Computed values

optB86b-vdW on r²SCAN geometries gives yttrium impurity atoms dissolved in orthorhombic RhSi (rhodium silicide) (Pnma) (element-rich limits at μ_i = μ_i(pure element) or where a vacancy formation energy reaches zero, other compounds neglected) (remark: the same calculation in r2SCAN missed its lab check; may not be converged with the cell's size; this route is in doubt) a Q (V_Rh mechanism, equilibrium, Rh-rich, from the most stable site) of 5.88 eV and an activation energy for Rh-vacancy-mediated diffusion at equilibrium under Si-rich conditions, referenced to the most stable site of 2.12 eV.